Ti2IrNiSi2 (Pmn21), (100) facet, 5.6 Å film
functional: PBEsol
density of states within about 0.2 eV of the Fermi level: 1.050 states/eV per atom

fluorite-type cobalt disilicide, (111) facet, 6.2 Å film
functional: PBE
density of states within about 0.2 eV of the Fermi level: 0.565 states/eV per atom

Ta2PdS6 (C2/m), 2D sheet, 1 layer
functional: PBE+D3(BJ)
density of states within about 0.2 eV of the Fermi level: 0.158 states/eV per atom

Hf2ZrTaSe8 (P2/m), tin replacing hafnium (site 2 of 2), 1 in 4
functional: PBE+D3(BJ)
density of states within about 0.4 eV of the Fermi level: 0.279 states/eV per atom

CsNaF2 (R-3m), (11-20) facet, 3.8 Å film
functional: PBE
mean distance to the nearest neighbour: 2.356 Å
distance between the film's outermost nuclei: 2.606 Å
shortest distance between two atoms: 2.215 Å

SnGe2SeTe2 (P3m1), (11-20) surface, 6.3 Å film
functional: PW91
ionization potential: 4.92 eV

NiIrGe (P4/nmm)
functional: PBEsol
lattice constant a: 3.586 Å
lattice constant c: 6.091 Å

Ga4NPAs2 (I-4), silicon replacing nitrogen, 1 in 4
functional: SevenNet-l3i5+D3(BJ) (machine-learned potential)
substitution energy: 0.61 eV

TaW3Ag (Cm), (010) surface, 6.8 Å film
functional: PBE
calculated band gap: 0.00 eV

Al4TeSeS2, neutral vacancy on the selenium sublattice in a sheet, 32-atom cell, from the pure elements
functional: PBEsol
formation energy: 3.30 eV

Pd4Al3Ge (R3), Sb substituting for Ge, 1 in 4
functional: PBE
remark: doubtful: it includes the strain energy of another functional's geometry
substitution energy: 1.11 eV

heazlewoodite (trinickel disulfide), (0001) facet, 7.0 Å film
functional: PET-OMat-S (machine-learned potential)
surface energy: 1.14 J/m²

zinc-blende boron phosphide
functional: SevenNet-0 (machine-learned potential)
bulk modulus: 185 GPa
measured: bulk modulus = 165 GPa (cubic)

rock-salt lanthanum antimonide (Fm-3m), neutral antimony self-interstitial, 32-atom cell
functional: r2SCAN+rVV10
remark: doubtful
density of states within about 0.4 eV of the Fermi level: 0.323 states/eV per atom

alpha-cristobalite silica, (001) facet, 6.9 Å film
functional: HSE06@PBE
electron affinity: 3.80 eV
measured: SiO2 (amorphous): electron affinity = 0.9 eV (300 K, approximate)

NaSnP (P63mc), (11-20) facet, 3.8 Å film
functional: LDA
mean distance to the nearest neighbour: 2.566 Å
distance between the film's outermost nuclei: 1.960 Å
shortest distance between two atoms: 2.464 Å